Computed values

| Compound | Space group | Theory | Result |
|---|---|---|---|
| Cu4Pd2La3 | C2/m | r2SCAN | reflectivity for light of wavelength 450 nm 50 %; reflectivity for light of wavelength 550 nm 46 %; reflectivity for light of wavelength 633 nm 44 %; reflectivity for light of wavelength 650 nm 49 % |
| BaZrMoN4 | P21/m | r²SCAN shifted to the HSE06 gap | calculated E_onset − Eg 0.06 eV; direct absorption onset at α = 10 μm⁻¹ 3.60 eV; direct absorption coefficient at 589 nm 0.00 per μm; limiting efficiency of a 0.5-micrometre-thick solar cell based on the direct absorption spectrum 7.3 % |
| BiLaS | I4/mmm | r²SCAN+rVV10 | interband ε2 averaged over 800–2500 nm 5.3 |
| Co8In | I4/mmm | r2SCAN | ε″ (interband, 3 eV) 13; ε″ (interband, 5 eV) 4.9 |
| Pd3Co | R-3m | r2SCAN | ħω_p 6.35 eV; r.m.s. Fermi speed 5.00 ×10⁵ m/s; ρ0 × λ 7.33 ×10⁻¹⁶ Ω m²; plasma frequency along the direction where it is lowest 5.03 eV; largest intraband plasma frequency 6.91 eV; resistivity–mean free path product along the best axis 5.91 ×10⁻¹⁶ Ω m² |
| SrK3Rb3I8 | R-3m | r²SCAN+rVV10 | average atomic basin volume of rubidium from Bader analysis 30.4 Å³; average atomic basin volume of potassium from Bader analysis 23.2 Å³; average atomic basin volume of strontium from Bader analysis 20.6 Å³; average atomic basin volume of iodine from Bader analysis 61.1 Å³ |
| CuRh5 | Cm | r2SCAN | atomic volume 14 A^3/atom |
| SnRb2S3 | C2/m | r²SCAN+rVV10 | hole effective mass along [010] 0.76 m_0; valence-band hole effective mass at an angle of 17° to the reciprocal axis c* 12 m_0; hole effective mass at 17° from the a axis 33 m_0 |